Simulation summary

At the PET-MAD-S 1.6 (machine-learned potential) level, a magnesium-on-silver substitution (Mg_{Ag}) in Sn2AuCu4Ag (space group Amm2) (sublattice concentration 1/4) shows a substitutional energy of -0.4 eV.